First-principles data

DFT (PBEsol) gives magnesium metagermanate (MgGeO3) [No. 12] a transverse acoustic velocity v_T in polycrystalline form of 4.008 km/s and an elastic-constant Debye temperature T_D of 598.9 K. In experiments on MgGeO3 (ilmenite structure, R-3), the transverse speed of sound is 4.21 km/s (polycrystal).
DFT (PBEsol) predicts that Cu3SbS4 [No. 215] has a Poisson's ratio ν_H in the Hill approximation of 0.359, a v_L (polycrystal) of 4.908 km/s, a transverse acoustic velocity v_T in polycrystalline form of 2.303 km/s and an elastic-constant Debye temperature T_D of 289.4 K.
HSE06 hybrid DFT predicts that Mg2Zn2S3Te [No. 156] has an E_f of -1.06 eV atom⁻¹.
HSE12+SOC predicts that barium strontium bismuth oxide (BaSr3Bi2O) [No. 71] has a K_0 of 39 GPa.
vdW-DF-C09 gives BaSrAlTaO6 [No. 216] a K_0 of 178 GPa.
HSE06 hybrid DFT gives LiInS2 [Pmn21] a calculated smallest valence-to-conduction band gap at the same k-point of 2.260 eV. In the lab, LiInS2 (Pna21) shows a band gap of 3.57 eV (298 K).
AM05 gives intermetallic ScMo5 [No. 12] (at 6 GPa) a DOS near E_F (about ±0.2 eV) of 0.673 states/eV per atom.
HSE06 hybrid DFT predicts that intermetallic Ti2MoNi [No. 123] has a DOS near E_F (about ±0.2 eV) of 0.649 states/eV per atom and a mean Fermi speed of 4.118 10⁵ m/s.
HISS+SOC gives magnesium lead zinc selenide (Mg2PbZnSe4) [No. 121] a calculated smallest valence-to-conduction band gap at the same k-point of 2.465 eV and a harmonic mean of the directional hole effective masses of 0.675 m_e.
PBE0 predicts that Cs2CdCl2Br2 [No. 139] has an elastic modulus C33 of 26.35 GPa, an elastic modulus C44 of 3.77 GPa, a Poisson's ratio ν_H in the Hill approximation of 0.308, a v_L (polycrystal) of 2.506 km/s, a transverse acoustic velocity v_T in polycrystalline form of 1.320 km/s and an elastic-constant Debye temperature T_D of 132.3 K.
DFT (PBEsol) gives molybdenum dinitride (MoN2) [No. 194] (at 10 GPa) a calculated band gap of 1.07 eV.
DFT (PBEsol) gives rubidium sodium tantalum oxide (Rb2NaTa3O9) [No. 164] (lattice fixed to that of K2NaTa3O9) (remark: without LO-TO splitting) a maximum zone-center phonon frequency (no LO-TO splitting) of 913 cm-1.
vdW-DF-cx gives 1T-niobium diselenide (+1.5% [1-100] uniaxial strain) a minimum optical phonon frequency ω_min at the Γ point (imaginary modes negative) of 145.4 cm-1.
r2SCAN meta-GGA gives MoSi2-type Ti2Zn [No. 139] a volume of 16.1 Å^3/atom.
r2SCAN meta-GGA gives HfSi5C6 [No. 146] ((0001)-plane biaxial strain: +1.5%) a (0001) out-of-plane strain of -0.724 %.
r2SCAN meta-GGA gives intermetallic TiIr2In [No. 139] (lattice fixed to that of HfIr2In) a mean NN distance of 2.816 Å and a ⟨d⟩ from the Ti site to its 12 NNs of 2.895 Å.
DFT (PBEsol) predicts that vanadium titanium carbide (VTi3C4) [No. 65] has a DOS near E_F (about ±0.2 eV) of 0.315 states/eV per atom, a polycrystalline shear modulus in the Voigt-Reuss-Hill approximation of 205.4 GPa, a Young's modulus E in the Hill approximation of 496.1 GPa, a Poisson's ratio ν_H in the Hill approximation of 0.208, a v_L (polycrystal) of 10.29 km/s and a transverse acoustic velocity v_T in polycrystalline form of 6.246 km/s.
HSE06+D3(BJ) gives AsPO2F6 [No. 2] a minimum optical phonon frequency ω_min at the Γ point (imaginary modes negative) of 34.39 cm-1.
DFT-LDA gives calcium tin lead telluride (CaSnPbTe3) [No. 44] a volume of 31.2 Å^3/atom.
HSE06 hybrid DFT gives intermetallic MoCuAl4 [No. 139] (lattice fixed to that of TiCuAl4) a DOS near E_F (about ±0.2 eV) of 0.131 states/eV per atom.
r2SCAN meta-GGA predicts that AuCu2AsTe4 [No. 121] (lattice fixed to that of AgCu2AsTe4) has a DOS near E_F (about ±0.2 eV) of 0.291 states/eV per atom.
PET-OMAD-S (machine-learned potential) gives PdCu2Al [P4/mmm] (remark: without LO-TO splitting) a maximum zone-center phonon frequency (no LO-TO splitting) of 276 cm-1.
DFT (PBEsol) predicts that potassium gold hydride (KAuH2) [No. 71] has a harmonic mean of the directional hole effective masses of 0.505 m_e.
r2SCAN meta-GGA gives AgRhS2 [R-3m] (on the lattice of AuRhS2) a calculated smallest valence-to-conduction band gap at the same k-point of 1.317 eV.